Computed values

CsLiTeBr6 (P312) by PET-OMAD-S (machine-learned potential) → Voigt–Reuss–Hill shear modulus 4.37 GPa, Hill Young's modulus EH 11.57 GPa, C11 18.14 GPa, C12 7.88 GPa, C13 8.46 GPa, C33 14.08 GPa
Ti2Zn (P-62m) by PET-OMat-S (machine-learned potential) (remark: doubtful: the cell is unstable against strain in DFT) → B0 98 GPa